Calculated properties

At the r²SCAN-D4/SMD//B3LYP-D4 with no outer waters level, the aqueous equilibrium [CrF(H2O)5]²⁺ + F⁻ ⇌ [CrF2(H2O)4]⁺ + H2O (remark: the same calculation in ωB97M-V/SMD missed its lab check; the method's mean absolute error on like measurements is 8.8 log units) shows a log₁₀ K_bind (25 °C) of 22.3.
According to LAK ΔSCF on r²SCAN geometries, an O atom (neighbours Zn at 1.98 Å (which has 5 O), In at 2.19 Å (5 O), In at 2.24 Å (6 O), In at 2.37 Å (6 O); 2.38 Å from the defect) at an O vacancy (charge +2; the missing O was bonded to 2 In and 1 Zn; nearest metals In at 2.1 Å, Zn at 2.2 Å, In at 2.6 Å, In at 3.3 Å and In at 3.4 Å) in non-crystalline In–Ga–Zn oxide with [In]:[Ga]:[Zn] = 10:1:1 (remark: not checked against measurements; a learned potential made the glass; without the cell's charged background, about 0.2 eV higher per unit of positive charge) has an O 1s XPS binding energy shift vs. the mean over O atoms in the defect-free film of -0.27 eV.
At the r²SCAN+rVV10 level, the band of the twist of CH2 bonded to two C (one mode per cell) at the reacting site after the step Si-H* + Si(nPr)(OMe)3 → Si-Si(nPr)(OMe)2* + MeOH on dimerized Si(100) slab (2×1 reconstruction, one terminal H per dimer atom) (in-plane cell area of 1.2 nm²) (remark: the product may have lower forms) shows an assigned motion's contribution to the vibrational band of 70 %.
At the r²SCAN+rVV10 level, NiCp2 adsorbed on α-cristobalite SiO2(101) with 2.4 OSiMe3 and 2.4 OH per nm² (coverage 0.61 per nm², intact) (remark: not checked against measurements; one of several forms of this termination; at best metastable, as a reacted form is lower in r2SCAN+rVV10) shows an energy of adsorption, negative when adsorption is favorable of -0.46 eV.
At the r²SCAN+rVV10 level, an anatase cell of 8 TiO2 units with 1 Zn and 2 Sb occupying Ti positions (most favorable arrangement found, P2 symmetry, no external stress) (remark: not checked against measurements) shows a min(a, b, c) of 3.817 angstrom, an intermediate lattice parameter of 3.817 angstrom, a maximum lattice parameter of 9.790 angstrom, a cell volume per formula unit of 35.66 Å3 and a maximum displacement d_max from ideal sites of 0.16 angstrom.
According to rev-vdW-DF2//r²SCAN+rVV10, the reaction N-H* + HfCl4 → N-HfCl3* + HCl at a full inhibitor layer of 1,2,4-triazole (bound by triazole + NH2* → C2H2N3* + NH3; 3.4 per nm²), less one molecule per cell, on amorphous Si3N4 with 4.3 NH2 and 4.3 NH per nm² (1.16 nm² cell) (remark: not checked against measurements; an unconfirmed saddle; its edge-sharing tetrahedra may be unusually reactive; one patch of a glass that a learned potential made; the slab has a lower form) has a TS energy relative to separated reactants of 0.51 eV, an energy barrier with respect to the adsorbed state of 2.31 eV and an inhibitor-induced shift in transition-state energy (inhibited minus uninhibited surface, each at its best site) of 1.58 eV.
At the DFT (r2SCAN) level, nickel monoaluminide (NiAl) [Pm-3m, #221] shows a ⟨q_Bader⟩ (Ni) of -1.88 e and a ⟨q_Bader⟩ (Al) of 1.88 e.
According to DFT (r2SCAN), an O atom (of a hydroxyl; neighbours Zn at 2.03 Å (which has 5 O), In at 2.15 Å (5 O), In at 2.30 Å (6 O); H at 0.966 Å; 0.97 Å from the defect) at an O vacancy holding two H (charge +2; as one H on metal and a hydroxyl; the missing O was bonded to 4 In and 1 Zn; nearest metals Zn at 2.0 Å, In at 2.3 Å, In at 2.6 Å, In at 2.7 Å and In at 2.8 Å) in In-Zn-O in the amorphous phase (In:Zn at. ratio 5:1) (remark: not checked against measurements; a learned potential made the glass; without the cell's charged background, about 0.2 eV higher per unit of positive charge; with the core hole its sign may differ) has an initial-state O 1s core-level binding energy shift relative to the O average in the defect-free film of 0.93 eV and a ΔE_B(O 1s, initial state) with respect to the same site in the defect-free cell of 1.79 eV.
At the HSE06 (partly with r²SCAN force constants) + T-matrix and Boltzmann transport level, a substitutional Na impurity at the Si site (NaSi) in 4H-silicon carbide (4H phase, silicon k position, q = -3, 1×10²⁶ defects/m³, orientation-averaged, no scattering by free electrons or holes) (remark: the same calculation in r2SCAN missed its lab check on dopants that give free carriers; the defect's scattering is probably a little low; from a small supercell, whose images affect the defect strongly) shows a loss of lattice thermal conductivity (LTC) at 300 K of 50 % and an added lattice thermal resistivity Δ(1/κ_L) at 300 K of 2.1 m K/kW.
At the r²SCAN+rVV10//rev-vdW-DF2 level, the (110) surface of ScSi [Cmcm] (outer planes as cut: Sc/Sc/Si/Si at depths of 0.0/1.0/2.1/2.7 Å, axes: 4.0 × 9.9 × 3.7 Å) (remark: not checked against measurements) shows a surface energy γ (at mid-range chemical potentials) of 2.49 J/m2.
At the HSE06 on r²SCAN+rVV10 geometries level, Gd/Nb co-substituted Pca2₁ Hf0.5Zr0.5O2 (Gd on 12.5% of cation sites, Nb on 12.5% of cation sites) (zero stress, single Hf12Zr12Gd4Nb4O64 SQS, homogeneous polarization switching via the tetragonal phase) (remark: 4f levels left out) shows a calculated band gap (at the transition state) of 4.69 eV.
According to B3LYP-D4/C-PCM with no outer waters, aqueous [Ti(C4H5O4)(OH)3(H2O)] (distorted octahedral, singlet, ligand bound by 2 carboxyl O, protonated at carboxyl O; ligand, in any protonation state: succinate) has a d_min(Ti–O_carboxyl) of 2.116 angstrom, a max r(Ti–O) for bound carboxyl O of 2.196 angstrom, a smallest Ti–O bond length to a hydroxido ligand of 1.827 angstrom, a longest Ti–OH bond length of 1.838 angstrom and a Ti–O(water) bond distance of 2.244 angstrom.
According to ωB97M-V//ωB97X-D3(BJ), the gas-phase dissociation NbF5(C2H4)⁺ (in loosely held pieces) → NbF4(C2H4) + F⁺ (remark: not checked against measurements; DFT may falsely share the charge between the ion's pieces) has a 0 K dissociation energy of 12.47 eV.
According to PBEsol + Landauer transport, the rock-salt TiN(001) / Al-terminated θ-CuAl2(110) junction (stacking from bottom to top, 12:5 coincidence cell, strain ≤ 2.2%, close-packed rows rotated by 16° from one crystal to the next) (remark: the same calculation in r2SCAN missed its lab check on sharp joins of pure metals; an idealized interface; may not be converged; a lower structure may exist) has a resistance–area product (RA) of 1.92 fΩ m², a ⟨R⟩ for electrons incident from the bottom TiN of 69.3 %, a mean electron reflection probability for incidence from the upper CuAl2 of 63.1 % and a Landauer conductance per unit area of 0.3439 ×10¹⁵ S/m².
At the PBE0-D3(BJ) level, the gas-phase reaction SbMe2(NH2) → SbMe2 + NH2 shows a length of the Sb-N bond to the dissociating ligand before dissociation of 2.039 angstrom, a cumulative Wiberg-Mayer bond order of the leaving ligand to the remaining fragment of 0.89, a relaxed bond force constant k_relaxed for the bond that dissociates of 243 N/m, a Bader charge of the leaving ligand in the reactant of -0.53 e and an electronic dissociation energy to unrelaxed fragments of 284 kJ/mol.
According to B2GP-PLYP-D3(BJ)//ωB97X-D3(BJ), the gas-phase ion-pair formation e⁻ + Ru(CO)4(OH2) → Ru(CO)3(OH2)⁻ (as loosely held pieces) + CO⁺ + e⁻ (remark: not checked against measurements) has a thermodynamic energy threshold E_thr at 0 K of 13.75 eV.
At the rev-vdW-DF2 level, one Fe atom on free-standing monolayer 1H-TaS2 with one S vacancy in the upper face (where it lands from below) (remark: the same calculation in r2SCAN+rVV10 missed its lab check) shows a z (mid-plane of the sheet = 0) of -1.86 angstrom.
At the r²SCAN + dilute-defect thermodynamics with r²SCAN vibrations level, a Pd vacancy (VPd) in AlPd [P213, #198] (remark: this method missed its lab check on diffusion in compounds) shows a log₁₀ of the thermal-equilibrium defect concentration per lattice site at 400 °C at exact stoichiometry of -11.7, a log10 of the equilibrium defect site fraction (per lattice site) at 400 °C, 0.2 at.% Al excess of -7.6 and a log10 of the equilibrium defect site fraction (per lattice site) at 400 °C, 0.2 at.% Pd excess of -15.8.
At the CCSD(T)//ωB97X-D3(BJ) level, the gas-phase DI channel e⁻ + MoH(CO)3 → 2e⁻ + Mo(CO)3⁺ + H (remark: not checked against measurements) shows a thermodynamic energy threshold E_thr at 0 K of 9.74 eV.
At the HSE06-D3(BJ)//r²SCAN+rVV10 level, tetrakis(dimethylamido)hafnium adsorbed on a full inhibitor layer of acetic acid (bound by AcOH + OH* → C2H3O2* + H2O; 5.6 per nm²) on Cu2O(100) with 5.6 bridging OH per 100 Å² (model for the native oxide on copper) (A = 1.43 nm² per cell) (remark: not checked against measurements) shows an adsorption energy for molecular (undissociated) adsorption, negative if favorable of -0.33 eV.
According to a collision-limit estimate on ωB97M-V//PBE0-D3(BJ), the gas-phase reaction Ga(CF3)Cl2 → Ga(CF3)Cl + Cl (remark: not checked against measurements) has a log₁₀ of the upper-bound high-pressure-limit rate coefficient in s⁻¹ at 200 °C of -28.5, a log₁₀ of the upper-bound high-pressure-limit rate coefficient in s⁻¹ at 300 °C of -20.6 and a log₁₀ of the upper-bound high-pressure-limit rate coefficient in s⁻¹ at 400 °C of -15.0.
At the DFT (r2SCAN) level, Si on B's site next to a vacancy of N in BN [F-43m] (charge -2) shows a mean Bader charge on 3 B atoms at 1.9 Å from the defect centre of 0.90 e, a mean Bader charge on 3 N atoms at 2.0 Å from the defect centre of -2.23 e, a mean Bader charge on 6 B atoms at 2.7 Å from the defect centre of 2.20 e and a mean Bader charge on 5 N atoms at 2.7 Å from the defect centre of -2.22 e.
At the harmonic transition-state theory on RPBE//rev-vdW-DF2 level, the elementary step cyclo[CH(SiH2)CHCHCHCH]* ⟶ cyclo[CH(SiH)CHCHCHCH]* + H* on the Si-terminated (111) facet of TiSi2 in the C54 structure shows a decadic logarithm of the forward rate coefficient in s⁻¹ at 200 °C of 10.6, a decadic logarithm of the forward rate coefficient in s⁻¹ at 300 °C of 11.0, a decadic logarithm of the forward rate coefficient in s⁻¹ at 400 °C of 11.3 and a base-10 logarithm of the per-site reverse rate constant in s⁻¹ at 300 °C and unit coverages of 8.6.
According to DFT (r2SCAN), an O atom (bonded to 2 In and 2 Zn; 3.15 Å from the defect) at interstitial H (charge -1; as H on metal; nearest metals Zn at 1.6 Å, Zn at 1.9 Å, Zn at 2.6 Å, Ga at 2.8 Å and Zn at 3.2 Å) in non-crystalline In–Ga–Zn oxide with [In]:[Ga]:[Zn] = 1:1:2 (remark: such values missed their lab check; a learned potential made the glass; usually not the lowest form at this charge) has a ¹⁷O quadrupolar coupling constant C_Q of -1.75 MHz and an EFG tensor asymmetry of 0.57.
At the r²SCAN+rVV10 level, lutetium and tantalum co-doped Hf0.5Zr0.5O2, monoclinic P21/c polymorph, 3.12% and 3.12% of cation sites respectively (no applied stress, one SQS realization with cell contents Hf15Zr15LuTaO64) shows a mean static relative permittivity at constant strain of 18.7, a smallest eigenvalue of the static ε_r tensor at zero strain change of 15.2, an intermediate principal component of the static permittivity tensor (clamped) of 19.6 and a largest principal static ε_r at constant strain of 21.3.
At the DFT (r2SCAN) level, Ge (Fd-3m) with Ga on 0.463% of the Ge sites (2.0×10²⁰ cm⁻³) (periodic array of neutral dopants, at the undoped r2SCAN lattice, no spin-orbit coupling, conduction band edge taken at L) (remark: the same calculation in HSE06 missed its lab check) shows a blue shift of the absorption edge of 0.333 eV, a hole optical effective mass of 0.260 mₑ and an unscreened plasma frequency of 1.04 eV.
According to ωB97X-D3(BJ), gaseous MoO(Me-amd)2⁻ (doublet, anion of: bis(N,N'-dimethylacetamidinato)oxomolybdenum) (remark: the ion is at best metastable) has a zero-point energy correction of 7.191 eV.
At the DFT (r2SCAN) level, an O atom (bonded to 4 In at 2.09 to 2.35 Å) in amorphous In2O3 (defect-free, quenched sample 3) (remark: such values missed their lab check; a learned potential made the glass) shows a ¹⁷O quadrupolar coupling constant C_Q of -3.68 MHz and an EFG tensor asymmetry of 0.55.
At the DFT-PBEsol level, NbRh [P4/mmm, #123] (r2SCAN-optimized geometry) (remark: the lattice has imaginary phonons at 295 K in one or more functionals) shows a product of bulk resistivity and electron mean free path for current along a, with constant mean free path of 5.82 ×10⁻¹⁶ Ω m², a c-axis ρ₀λ figure of merit in the constant-mean-free-path approximation of 5.71 ×10⁻¹⁶ Ω m² and a ρλ product (constant mean free path, from the direction-averaged conductivity) of 5.78 ×10⁻¹⁶ Ω m².
At the r²SCAN-D4//ωB97X-D3(BJ) level, gaseous CH2 (name: methylene) shows an adiabatic ionisation energy of 10.60 eV.
According to r²SCAN+rVV10, Pca2_1 Hf0.5Zr0.5O2:(Al,Ce) with 6.25% Al and 3.12% Ce on the cation sublattice and 1.56% charge-compensating V_O on the O sublattice (no applied stress, one SQS realization with cell contents Zr15Hf14Al2CeO63) (remark: not checked against measurements) has a cell parameter a of 5.248 angstrom, a lattice constant b of 5.033 angstrom and a c of 5.050 angstrom.
At the rev-vdW-DF2 level, the reaction CH2CH* → CH2C* + H* on Si-terminated TiSi(210) (axes b < c < a) shows a d_TS(C-H), breaking bond of 1.73 angstrom, a ν_imag of the transition state (magnitude, slab frozen) of 980 cm^-1, a net Bader charge of the adsorbate at the transition state of -1.51 e and a ZPE correction to the forward barrier of -0.14 eV.